With DD-PBE0 on HSE06 geometries, we obtain for Co on Zr's site in monoclinic ZrO2 (space group P21/c) (charge +1, spin 2, about C1 symmetry, nucleus: O with 1 Co at 2.08 Å and 3 Zr at 2.11 to 2.23 Å, 2.08 Å from the atom with the most spin) (remark: a lower, rearranged state exists; the ground state is unsure) an isotropic ¹⁷O hyperfine constant A_iso of -15.5 MHz, a ¹⁷O dipolar hyperfine coupling T (A∥ = a_iso + 2T) of -4.54 MHz, a ¹⁷O quadrupolar coupling constant CQ of -2.16 MHz and a Voronoi atomic spin population ρ of 0.105 electrons.

Calculations on a Zn atom (neighbours O at 1.92, 1.97 and 2.14 Å; H at 1.61 Å; nearest metal Ga at 2.97 Å; 1.61 Å from the defect) at an O vacancy holding one H (charge -1; as H on metal; the missing O was bonded to 1 In, 1 Ga and 1 Zn; nearest metals Ga at 1.5 Å, Zn at 1.9 Å, In at 2.0 Å, Zn at 3.4 Å and Zn at 3.7 Å) in a-InGaZnO (In:Ga:Zn = 2:1:2) with LAK on r2SCAN geometries (remark: such values missed their lab check; a learned potential made the glass; it may ionize in a larger cell; metals trap two of the electrons, and in HSE06 such forms are almost never as stable as charge +1) yield a ⁶⁷Zn NQCC (C_Q) of 28.8 MHz and a quadrupolar asymmetry parameter ηQ of 0.37.

With r2SCAN on HSE06 geometries, we obtain for an As–H defect pair (As_Ga–H_i) in zinc-blende GaAs (space group No. 216) (charge 0, spin 1/2, about C3v symmetry, nucleus: Ga with 4 As at 2.44 to 2.46 Å and 1 H at 2.62 Å, 2.46 Å from the atom with the most spin, mean of 3 alike) (remark: this charge is never the stable one) a Voronoi atomic spin population ρ of 0.002 electrons.

Calculations on a zero-bias MIM junction of FE HfO2(001) (Pca2_1) with W(110) on both sides (8 cation planes thick, bcc W strained to fit the film, abrupt single-domain model, polarization counted from cubic fluorite, with 1/2 O added for each outermost cation at its top interface, polarized toward the top interface, planes counted from the interface that the polarization points away from) with r2SCAN+rVV10 (remark: not checked against measurements) yield an average Bader charge of the cations in cation plane 1 of 2.44 e, an average Bader charge of the cations in cation plane 2 of 2.65 e, an average Bader charge of the cations in cation plane 3 of 2.65 e, an average Bader charge of the cations in cation plane 4 of 2.66 e, an average Bader charge of the cations in cation plane 5 of 2.66 e and an average Bader charge of the cations in cation plane 6 of 2.66 e.

Calculations on an N dangling bond (backed by two Si) with added Cl near the interface of Si4O5N2 on Si(001) (4.5 Å into the amorphous Si4O5N2 from interface 2) with r2SCAN (remark: one site in one model; the site was built around H, so may be tight; a lower structure may be missing; not checked against measurements) yield a passivation energy relative to Cl2 molecules (negative if exothermic) with the Fermi level at Si midgap of -0.16 eV and an energy change on passivation by HCl, giving off 1/2 H2, with the Fermi level at the centre of the silicon band gap (negative if energy is released) of 0.81 eV.

Calculations on the wet-etch step in which aqueous H2O2 breaks the Sc-O bond of the Sc2O3 cluster model Sc(OH)F(H2O)-OSc(OH)2(H2O) while keeping its own O-O bond (3 extra explicit H2O, [etchant] = 1 M, incoming ligand coordinates to the metal first) with ωB97M-V/SMD//B3LYP-D4 (remark: this method missed its lab check; the change with temperature is unreliable; the metal has fewer neighbors than in many solids, so may react far more easily than its film; the metal may hold too few waters; ωB97M-V's barriers on metals are below measured ones; forms with a further bridge, which can be much lower, were left out) yield a Gibbs free energy of activation ΔG‡ at 80 °C for the greatest climb from the reactants or any previously reached minimum (whether or not on the path) of 47.7 kJ mol⁻¹ and a log₁₀(k_TST/s⁻¹) per bond (80 °C, [etchant] = 1 M) of 5.8.

With rev-vdW-DF2, we obtain for an acetylacetonate (acac) adlayer on Ir(100) (1.86 nm² cell, acac: acetylacetonate) (remark: not checked against measurements) an average formation energy ΔE_form per adsorbed species at 0.5 adsorbates/nm², with gaseous CH4, H2O and H2 as references of 3.56 eV, an average formation energy ΔE_form per adsorbed species at 1.1 adsorbates/nm², with gaseous CH4, H2O and H2 as references of 3.50 eV, an average formation energy ΔE_form per adsorbed species at 1.6 adsorbates/nm², with gaseous CH4, H2O and H2 as references of 3.50 eV, an average formation energy ΔE_form per adsorbed species at 2.1 adsorbates/nm², with gaseous CH4, H2O and H2 as references of 3.65 eV, an average formation energy ΔE_form per adsorbed species at 2.7 adsorbates/nm², with gaseous CH4, H2O and H2 as references of 3.72 eV and an average formation energy ΔE_form per adsorbed species at 3.2 adsorbates/nm², with gaseous CH4, H2O and H2 as references of 4.12 eV.

With RPBE//rev-vdW-DF2, we obtain for the reaction Mo((CH3)3CN)2Cl2* → Mo(CH3C(CH2)(CH3)N)((CH3)3CN)Cl2* + H* on Mo(110) precovered with 9.1 NH per nm² (lateral cell area: 1.75 nm²) (remark: the layer rearranges into a higher form than its reference, and a lower one may exist; the layer has a lower arrangement that the search missed; the reactant is unbound in this method, so this means little) an Ea from the adsorbed reactant of 1.25 eV.

Calculations on a dangling bond on a Ga atom back-bonded to two As and one O, near the interface between Al2O3 and GaAs(001) terminated by Ga (0.8 Å into the GaAs from interface 1, the upper cation-terminated (001) face of GaAs against Al2O3, total charge 0, reaction: among the atoms of Ga-H + H′2, a step that breaks Al-H and H-H and forms Ga-H and H-H) with r2SCAN (remark: one path at one site in one model; not checked against measurements) yield a product-state energy referenced to the isolated neutral passivated defect and gaseous H2 of 0.66 eV.

Calculations on the recoil ejection of W from the surface of adsorbate-free W(211) (θ = 0° kick along the outward normal to the uppermost atom (W, 8 W-W bonds), 0.98 nm² cell, 0 K) with r2SCAN yield an average W–W bond distance to the substrate before the kick of 2.81 angstrom, a Bader effective charge of the struck tungsten atom before momentum transfer of -0.16 e and a mean Bader charge on the bonded W neighbors before the kick of 0.02 e.

Calculations on an added Ir atom in a-Si4O5N2 (charge state q = 0, lowest-energy site per supercell, averaged over supercells) with r2SCAN+rVV10 on r2SCAN geometries (remark: not checked against measurements; a learned potential made the glass) yield a heat of solution relative to bulk Ir of 2.49 eV and a solution energy relative to a free Ir atom of -5.09 eV.

Calculations on C on Ga's site near the interface of Si3N4 on the polar faces of GaN (0.5 Å into the GaN from interface 1, the Ga face, (0001), of GaN against Si3N4) with r2SCAN (remark: one site in one model; a metastable level in HSE06; includes a wider rearrangement of the stack; the same calculation in HSE06 missed its lab check) yield a 0/-1 trap level above the GaN valence band edge of 2.04 eV.

With r2SCAN ΔSCF on r2SCAN+rVV10 geometries, we obtain for a surface N atom (bonded to 2 H and Al, and to Al of the adsorbate; accepting an H bond from N, donating 2 H bonds to N; 0.1 Å above the adsorbate-free surface's top heavy atom) beside intact adsorbed AlEt3 on AlN(0001) with 0.75 ML NH2 and 0.25 ML NH3 together capping every top Al atom (surface coverage 1.00 nm⁻²) (remark: its lab check passed, but had no case like this; the slab has an unscreened polarization field; the slab's own field lowers the top's lines by roughly 0.55 eV against the substrate's) a N 1s binding energy (referenced to the vacuum level of the adsorbate-free surface, calibrated to one measured line) of 401.92 eV, a XPS chemical shift of N 1s from the substrate component of 1.22 eV and a N 1s BE shift from the substrate line (initial-state part only) of 0.63 eV.

Calculations on a C atom (in C6H16HfN2O; bonded to 3 H and C; one of 2 alike) of the adsorbed product of the step O-Hf(NEtMe)3* + O → O-HfO(NEtMe)2* + NEtMe (earlier: Hf(NEtMe)4 binds at O-H and loses NEtMe as HNEtMe) on α-cristobalite SiO2(101) with 4.9 single silanols per nm² (coverage 0.61 per nm²) with PBEsol ΔSCF on r2SCAN+rVV10 geometries (remark: not checked against measurements; the product may have lower forms) yield a ΔBE(C 1s) vs. C bonded to 3 H and 1 C in Hf(NEtMe)4(g) of 0.15 eV.

Calculations on Pd on Mg's site in MgZnSe2 (space group P-4m2) (an ordered alloy) with HSE06 yield a zero-phonon line energy E_ZPL for capture of a hole by the defect with charge -1 of 1.60 eV, a Franck-Condon shift dFC for capture of a hole by a center of charge -1 of 0.28 eV, a mean energy of the phonons coupled to hole capture by a centre of charge -1 of 25 meV, a Huang–Rhys factor S (lower bound, hole capture, q = -1) of 11.6, a crossing-point barrier for nonradiative multiphonon hole capture by the center in charge state -1 of 1.51 eV and a luminescence band maximum for radiative capture of a hole by the defect with charge -1 of 1.31 eV.

With harmonic transition-state theory on rev-vdW-DF2, we obtain for the reaction Ti(CH3)(NH3)Cp2* → Ti(CH3)Cp2* + NH3* on N/Ti-terminated TiN(100) (remark: this method missed its lab check on barriers) a log10 of the forward rate coefficient in s⁻¹ at 200 °C of 10.3, a log10 of the forward rate coefficient in s⁻¹ at 300 °C of 10.9, a log10 of the forward rate coefficient in s⁻¹ at 400 °C of 11.3 and a log10 kb (s⁻¹ per site, unit coverages) at 300 °C of 1.5.